Computed values

CaInAlSe4 (I-4) | HSE06 | calculated direct band gap: 3.358 eV | direction-averaged hole mass m$_{h}$ (harmonic mean): 1.340 m_e
TaReS2Se2, sheet | rev-vdW-DF2 | calculated direct band gap: 1.435 eV
MgSnCl$_{6}$ (P312, #149) | N12-SX | calculated direct band gap: 3.212 eV
Cs$_{2}$LiInCl$_{6}$ (Fm$\bar{3}$m, #225) | PBEsol | calculated direct band gap: 2.868 eV
CaMg$_{5}$As$_{4}$ (P$\bar{3}$m1, #164), ε$_{biax}$ = +2% in the (0001) plane | HSEsol | calculated direct band gap: 1.593 eV
Mg$_{2}$Pb$_{5}$S$_{5}$Se$_{2}$ (Cm, #8) | WC | calculated direct band gap: 0.815 eV
ScTaS$_{4}$ (P2/m, #10) | r²SCAN+rVV10 | calculated direct band gap: 0.430 eV
Ba$_{2}$Al$_{2}$O$_{5}$ (P4/mmm, #123), under an applied pressure of 5 GPa | r2SCAN | calculated direct band gap: 1.506 eV
MoH$_{3}$F$_{3}$ (R3m, #160) | evGW0@r²SCAN | calculated direct band gap: 5.814 eV
C$_{10}$H$_{10}$Cl$_{2}$CdN$_{6}$O$_{2}$ (P$\bar{1}$, #2) | r²SCAN+D3(BJ) | calculated direct band gap: 2.863 eV
C$_{16}$H$_{24}$Cl$_{2}$N$_{2}$O$_{4}$ (P$\bar{1}$, #2) | r²SCAN+D3(BJ) | calculated direct band gap: 1.844 eV
C10H10Cl2ZnN6O2 (P-1), on the lattice of C10H10Cl2HgN6O2 | r²SCAN+D3(BJ) | calculated direct band gap: 2.793 eV